Q: What does HSE06 give for Sn3Ni4Pd4Ge (space group Cm) (remark: doubtful: it relaxed to a cell whose proportions differ from the given one's by over 8%)?
A: The density of states N(E) averaged over approximately E_F ± 0.4 eV is 0.218 states/eV per atom and the formation energy referenced to the P21/m phases of PdNiSn and PdNiGe is 17.71 meV per atom.